Calculated properties

We ran HSE06 ΔSCF on r2SCAN geometries on a metal with a share of the trapped electrons at interstitial H (charge -1; with two electrons trapped on metals) in amorphous 1:3:2 indium-gallium-zinc oxide (remark: not checked against measurements; a learned potential made the glass; without the cell's charged background, about 0.2 eV higher per unit of positive charge; some sites include a lasting rearrangement of the glass; most sites are probably less stable than at charge +1) and found that its ΔEB(Ga 2p) relative to the Ga average in the defect-free film (mean of 20 sites where the atom is Ga) is -0.49 eV, its minimum Ga 2p core-level binding-energy shift over 20 Ga sites (relative to the Ga mean in the defect-free film) is -1.04 eV, its highest Ga 2p core-level shift among 20 Ga sites, relative to the mean Ga 2p binding energy of the defect-free film is 0.04 eV, its ΔEB(Zn 2p) relative to the Zn average in the defect-free film (mean of 6 sites where the atom is Zn) is -0.15 eV, its minimum Zn 2p core-level binding-energy shift over 6 Zn sites (relative to the Zn mean in the defect-free film) is -0.52 eV and its highest Zn 2p core-level shift among 6 Zn sites, relative to the mean Zn 2p binding energy of the defect-free film is 0.11 eV.
We ran r2SCAN ΔSCF on a Ga atom (with a share of the trapped electrons; neighbours O at 1.85, 1.90 and 1.93 Å; nearest metal Ga at 2.44 Å; 1.69 Å from the defect) at an O vacancy (charge 0; the missing O was bonded to 1 In and 2 Ga; nearest metals Ga at 1.7 Å, Ga at 1.8 Å, In at 2.6 Å, In at 3.2 Å and Zn at 3.5 Å) in amorphous In-Ga-Zn oxide (In:Ga:Zn = 2:3:1) (remark: not checked against measurements; a learned potential made the glass) and found that its Ga 2p core-level shift (CLS) from the mean Ga binding energy in the pristine film is -0.11 eV.
We ran HSE06 ΔSCF on r2SCAN geometries on a Ga atom (with a share of the trapped electrons; neighbours O at 1.83, 1.88 and 1.97 Å; nearest metal Ga at 2.42 Å; 1.53 Å from the defect) at an O vacancy (charge 0; the missing O was bonded to 2 Ga and 1 Zn; nearest metals Ga at 1.3 Å, Ga at 1.5 Å, Zn at 2.6 Å, Zn at 3.1 Å and Zn at 3.1 Å) in amorphous Ga-Zn oxide (Ga:Zn = 1:5) (remark: not checked against measurements; a learned potential made the glass) and found that its Ga 2p core-level shift (CLS) from the mean Ga binding energy in the pristine film is -0.54 eV.
When a metal with a share of the trapped electrons at interstitial H (charge -1; with two electrons trapped on metals) in low-density amorphous InGaZnO4 (5.24 g/cm³) is calculated with HSE06 ΔSCF on r2SCAN geometries (remark: not checked against measurements; a learned potential made the glass; without the cell's charged background, about 0.2 eV higher per unit of positive charge; most sites include a lasting rearrangement of the glass; most sites are probably less stable than at charge +1), the ΔEB(Ga 2p) relative to the Ga average in the defect-free film (mean of 11 sites where the atom is Ga) is -0.40 eV, the minimum Ga 2p core-level binding-energy shift over 11 Ga sites (relative to the Ga mean in the defect-free film) is -0.77 eV and the highest Ga 2p core-level shift among 11 Ga sites, relative to the mean Ga 2p binding energy of the defect-free film is -0.16 eV.
We ran HSE06 ΔSCF on r2SCAN geometries on Ta_Ga in gallium arsenide (GaAs) (charge +2, atom: Ga with 4 As at 2.44 to 2.53 Å, 4.1 Å from the defect) (remark: such values missed their lab check, which had only other elements; one k-point can split like atoms by about 0.3 eV) and found that its Ga 2p core-level binding energy shift from the defect-free crystal is 0.52 eV.
We ran r2SCAN ΔSCF on a Ga atom (neighbours O at 1.83, 1.86 and 1.92 Å; H at 1.54 Å; nearest metal In at 3.09 Å; 1.54 Å from the defect) at an O vacancy holding two H (charge 0; as two H on metals; the missing O was bonded to 2 Ga and 1 Zn; nearest metals Ga at 1.7 Å, Zn at 2.6 Å, Ga at 2.6 Å, Ga at 3.1 Å and Ga at 3.1 Å) in amorphous In-Ga-Zn oxide (In:Ga:Zn = 1:2:1) (remark: not checked against measurements; a learned potential made the glass; includes a lasting rearrangement of the glass) and found that its Ga 2p core-level shift (CLS) from the mean Ga binding energy in the pristine film is 0.19 eV.
When a Ga atom (with a share of the trapped electrons; neighbours O at 1.87, 1.89 and 1.92 Å; nearest metal Zn at 2.31 Å; 4.15 Å from the defect) at interstitial H (charge -1; as a hydroxyl; nearest metals Zn at 2.2 Å, Zn at 2.5 Å, Ga at 2.5 Å, Ga at 2.7 Å and Ga at 2.7 Å) in amorphous gallium zinc oxide with an atomic Ga:Zn ratio of 2:1 is calculated with r2SCAN ΔSCF (remark: not checked against measurements; a learned potential made the glass; the structure isn't a minimum in HSE06; metals trap two of the electrons; includes a lasting rearrangement of the glass; without the cell's charged background, about 0.2 eV higher per unit of positive charge), the Ga 2p core-level shift (CLS) from the mean Ga binding energy in the pristine film is -1.05 eV.